Calculations on CuGaO₂ (01-12) covered by Pt (100) with r²SCAN+rVV10 with HSE06 band edges (remark: this method failed a lab check: a barrier's change between two metals on one substrate) yield an electron Schottky barrier of 1.44 eV and a hole Schottky barrier of 1.01 eV.
With r²SCAN with HSE06 band edges, we obtain for YAs on InAs(001) (remark: this method failed a lab check: a barrier's change between two contacts on one III–V crystal; this method failed a lab check: a barrier's change between two nitrides or other such compounds on Si or Ge) an electron Schottky barrier of -0.0836 eV and a hole Schottky barrier of 0.333 eV.